First-principles data

Task: estimate the rev-vdW-DF2 result for CF2C(O)CC(O)O adsorbed on Cu(111).
Answer: closest O(ads)–Cu(surf) contact 2.01 Å, closest C(ads)–Cu(surf) contact 1.97 Å, maximum O-C bond length within the adsorbate 1.36 Å, length of the longest C-C bond within the adsorbed species 1.49 Å and internal C-F bond length of the adsorbate 1.31 Å